DFT results

Si (silicon), In-Co pair (In_{Si}–Co_{i}), charge 0, spin 1, about C3v symmetry, nucleus: Si with 3 Si at 2.33 to 2.34 Å, 1 In at 2.59 Å and 1 Co at 2.80 Å, 2.8 Å from the atom with the most spin, mean of 3 alike by DD-PBE0 on HSE06 geometries (remark: the isotropic part lacks core polarization) → isotropic ²⁹Si hyperfine coupling a -19.5 MHz, axial ²⁹Si hyperfine coupling b (A∥ = a + 2b) -2.09 MHz
4H-SiC (P63mc), P on C's site next to Sc on Si's site, 4H polytype, charge +1, spin 1/2, on the quasi-cubic site of C and the quasi-cubic site of Si, about Cs symmetry, nucleus: Si with 4 C at 1.87 to 1.89 Å, 4.48 Å from the atom with the most spin, mean of 2 alike by HSE (remark: the isotropic part lacks core polarization) → isotropic ²⁹Si hyperfine coupling a -6.04 MHz, axial ²⁹Si hyperfine coupling b (A∥ = a + 2b) -2.52 MHz
beta-Si3N4 (P63/m), Hf on Si's site next to Mg on Si's site, charge -1, spin 1/2, about Cs symmetry, nucleus: Si with 4 N at 1.69 to 1.72 Å, 1.69 Å from the atom with the most spin by PBEsol on HSE06 geometries (remark: the isotropic part lacks core polarization) → isotropic ²⁹Si hyperfine coupling a 20.1 MHz, axial ²⁹Si hyperfine coupling b (A∥ = a + 2b) 0.59 MHz
α-quartz silicon dioxide (P3_221), Tc incorporated on the Si sublattice, charge -1, spin 2, about C2 symmetry, nucleus: Si with 4 O at 1.57 to 1.63 Å, 3.29 Å from the atom with the most spin, mean of 2 alike by r2SCAN on HSE06 geometries (remark: the isotropic part lacks core polarization) → isotropic ²⁹Si hyperfine coupling a -9.66 MHz, axial ²⁹Si hyperfine coupling b (A∥ = a + 2b) -0.75 MHz